LAK on r2SCAN geometries predicts that InAlP2 (P-4m2) with C on 1.56% of the P sites (3.4×10²⁰ cm⁻³) (ordered alloy, periodic array of neutral dopants, at the undoped r2SCAN lattice, no spin-orbit coupling) (remark: not checked against measurements) has a number of free holes per dopant of 1.

HSE06 on r2SCAN geometries gives BP (F-43m) with Ge replacing 1.56% of the P atoms (6.7×10²⁰ cm⁻³) (neutral dopants in a periodic supercell, undoped r2SCAN lattice parameters, without SOC) (remark: not checked against measurements) a number of free holes per dopant of 1 and a computed band gap of the undoped host of 1.964 eV.